Computed values

r²SCAN gives ordered Y<sub>3</sub>GeSe<sub>1.5</sub>S<sub>0.5</sub> (#12) a unscreened plasma energy of free electrons of 3.93 eV, a least unscreened plasma energy over polarisations of 3.68 eV, a lowest plasmon of 16.41 eV, a sunlight absorbed by an opaque piece of 61 %, a daylight through a 10 nm film of 48 % and a width of hyperbolic range of 0.00 eV.
r²SCAN gives Ca<sub>2</sub>LaPd<sub>4</sub>Ga<sub>2</sub> (#12) a unscreened plasma energy of free electrons of 3.98 eV, a least unscreened plasma energy over polarisations of 2.91 eV, a lowest plasmon of 11.26 eV, a plasmonic quality −ε1/ε2 at 633 nm of 0.67, a sunlight absorbed by an opaque piece of 38 % and a daylight through a 10 nm film of 43 %.
r²SCAN gives Cu<sub>9</sub>Al<sub>2</sub>Ge (#123) a unscreened plasma energy of free electrons of 7.64 eV, a least unscreened plasma energy over polarisations of 7.34 eV, a lowest plasmon of 16.89 eV, a plasmonic quality −ε1/ε2 at 633 nm of 1.7, a sunlight absorbed by an opaque piece of 24 % and a daylight through a 10 nm film of 41 %.
r²SCAN gives Sr2CuO4 (I4/mmm) a unscreened plasma energy of free electrons of 3.34 eV, a least unscreened plasma energy over polarisations of 0.62 eV, a lowest plasmon of 3.58 eV, a width of clear window above plasmon of 2.97 eV, a sunlight absorbed by an opaque piece of 55 % and a daylight through a 10 nm film of 59 %.
r²SCAN gives La<sub>3</sub>Rh<sub>2</sub>Al<sub>4</sub> (#12) a unscreened plasma energy of free electrons of 2.53 eV, a least unscreened plasma energy over polarisations of 2.21 eV, a lowest plasmon of 12.95 eV, a plasmonic quality −ε1/ε2 at 633 nm of 0.24, a sunlight absorbed by an opaque piece of 42 % and a daylight through a 10 nm film of 28 %.
r²SCAN gives TaVMo<sub>2</sub>B<sub>4</sub> (#38) a unscreened plasma energy of free electrons of 5.31 eV, a least unscreened plasma energy over polarisations of 4.94 eV, a plasmonic quality −ε1/ε2 at 633 nm of 0.03, a sunlight absorbed by an opaque piece of 41 %, a daylight through a 10 nm film of 25 % and a width of hyperbolic range of 0.00 eV.
r²SCAN predicts that Ti2TaRu (P4/mmm) has a unscreened plasma energy of free electrons of 5.08 eV, a least unscreened plasma energy over polarisations of 3.51 eV, a lowest plasmon of 11.93 eV, a sunlight absorbed by an opaque piece of 40 %, a daylight through a 10 nm film of 17 % and a width of hyperbolic range of 0.00 eV.
r²SCAN predicts that ScZr4N5 (I4/m) has a unscreened plasma energy of free electrons of 7.21 eV, a least unscreened plasma energy over polarisations of 6.84 eV, a lowest plasmon of 2.91 eV, a width of clear window above plasmon of 0.29 eV, a plasmonic quality −ε1/ε2 at 633 nm of 7.4 and a sunlight absorbed by an opaque piece of 16 %.
r²SCAN predicts that Mg<sub>8</sub>In<sub>2</sub>Bi (#12) has a unscreened plasma energy of free electrons of 6.14 eV, a least unscreened plasma energy over polarisations of 5.92 eV, a lowest plasmon of 11.51 eV, a plasmonic quality −ε1/ε2 at 633 nm of 1.2, a sunlight absorbed by an opaque piece of 18 % and a daylight through a 10 nm film of 17 %.
r²SCAN predicts that ZrCuZn<sub>2</sub> (#216) has a unscreened plasma energy of free electrons of 5.35 eV, a lowest plasmon of 14.34 eV, an interband onset of 0.63 eV, a plasmonic quality −ε1/ε2 at 633 nm of 0.00, a sunlight absorbed by an opaque piece of 49 % and a daylight through a 10 nm film of 31 %.
r²SCAN predicts that ScMgPd<sub>2</sub>Ga<sub>2</sub> (#164) has a unscreened plasma energy of free electrons of 6.25 eV, a lowest plasmon of 13.47 eV, a plasmonic quality −ε1/ε2 at 633 nm of 0.70, a sunlight absorbed by an opaque piece of 34 %, a daylight through a 10 nm film of 41 % and a width of hyperbolic range of 0.00 eV.
r²SCAN gives Zr<sub>3</sub>Pt<sub>5</sub> (#123) a unscreened plasma energy of free electrons of 4.18 eV, a least unscreened plasma energy over polarisations of 3.36 eV, a lowest plasmon of 12.44 eV, a sunlight absorbed by an opaque piece of 51 %, a daylight through a 10 nm film of 32 % and a width of hyperbolic range of 0.00 eV.
r²SCAN predicts that Sc<sub>4</sub>Ni<sub>3</sub>Si (#25) has a unscreened plasma energy of free electrons of 3.35 eV, a least unscreened plasma energy over polarisations of 1.61 eV, a lowest plasmon of 14.44 eV, a plasmonic quality −ε1/ε2 at 633 nm of 0.19, a sunlight absorbed by an opaque piece of 41 % and a daylight through a 10 nm film of 28 %.
r²SCAN gives Ta4NbMo5 (P4/mmm) a unscreened plasma energy of free electrons of 7.84 eV, a least unscreened plasma energy over polarisations of 7.54 eV, a lowest plasmon of 11.34 eV, a plasmonic quality −ε1/ε2 at 633 nm of 0.19, a sunlight absorbed by an opaque piece of 33 % and a daylight through a 10 nm film of 25 %.
r2SCAN+rVV10 predicts that SrGeP (#129) has a unscreened plasma energy of free electrons of 4.07 eV, a least unscreened plasma energy over polarisations of 2.58 eV, a lowest plasmon of 1.44 eV, a width of clear window above plasmon of 0.08 eV, a sunlight absorbed by an opaque piece of 56 % and a daylight through a 10 nm film of 36 %.
r²SCAN predicts that Ni<sub>2</sub>Zn (#164) has a unscreened plasma energy of free electrons of 3.42 eV, a least unscreened plasma energy over polarisations of 3.36 eV, a lowest plasmon of 14.41 eV, a plasmonic quality −ε1/ε2 at 633 nm of 0.43, a sunlight absorbed by an opaque piece of 37 % and a daylight through a 10 nm film of 27 %.
r²SCAN predicts that RhPtZn6 (Fmmm) has a unscreened plasma energy of free electrons of 6.49 eV, a least unscreened plasma energy over polarisations of 5.64 eV, a lowest plasmon of 14.12 eV, a plasmonic quality −ε1/ε2 at 633 nm of 0.88, a sunlight absorbed by an opaque piece of 29 % and a daylight through a 10 nm film of 30 %.
r²SCAN predicts that Y<sub>3</sub>Pd<sub>3</sub>Zn (#63) has a unscreened plasma energy of free electrons of 3.17 eV, a least unscreened plasma energy over polarisations of 2.11 eV, a lowest plasmon of 12.16 eV, a plasmonic quality −ε1/ε2 at 633 nm of 0.52, a sunlight absorbed by an opaque piece of 38 % and a daylight through a 10 nm film of 38 %.
r²SCAN predicts that Y<sub>2</sub>HfIr<sub>4</sub>Si<sub>3</sub> (#115) has a unscreened plasma energy of free electrons of 3.19 eV, a least unscreened plasma energy over polarisations of 2.59 eV, a lowest plasmon of 18.76 eV, a sunlight absorbed by an opaque piece of 52 %, a daylight through a 10 nm film of 30 % and a width of hyperbolic range of 0.00 eV.
r²SCAN gives SrMgPd<sub>2</sub>Ga<sub>2</sub> (#164) a unscreened plasma energy of free electrons of 5.57 eV, a least unscreened plasma energy over polarisations of 2.97 eV, a lowest plasmon of 12.74 eV, a plasmonic quality −ε1/ε2 at 633 nm of 0.40, a sunlight absorbed by an opaque piece of 31 % and a daylight through a 10 nm film of 37 %.
r2SCAN+rVV10 predicts that SrZr<sub>4</sub>Se<sub>8</sub> (#166) has a unscreened plasma energy of free electrons of 2.81 eV, a least unscreened plasma energy over polarisations of 0.94 eV, a lowest plasmon of 1.18 eV, a width of clear window above plasmon of 0.46 eV, a sunlight absorbed by an opaque piece of 68 % and a daylight through a 10 nm film of 47 %.
r²SCAN gives Mg<sub>3</sub>ZrIr<sub>4</sub> (#229) a unscreened plasma energy of free electrons of 6.00 eV, a lowest plasmon of 15.27 eV, a sunlight absorbed by an opaque piece of 39 %, a daylight through a 10 nm film of 21 % and a mean interband ε2 from 800 to 2500 nm of 27.
r²SCAN predicts that Heusler ScAu<sub>2</sub>In has a unscreened plasma energy of free electrons of 6.13 eV, a lowest plasmon of 11.87 eV, a plasmonic quality −ε1/ε2 at 633 nm of 0.66, a sunlight absorbed by an opaque piece of 35 %, a daylight through a 10 nm film of 32 % and a mean interband ε2 from 800 to 2500 nm of 30.
r2SCAN+rVV10 gives Ca2AuSb (P4/mmm) a unscreened plasma energy of free electrons of 4.09 eV, a least unscreened plasma energy over polarisations of 2.25 eV, a lowest plasmon of 11.99 eV, a plasmonic quality −ε1/ε2 at 633 nm of 0.42, a sunlight absorbed by an opaque piece of 41 % and a daylight through a 10 nm film of 33 %.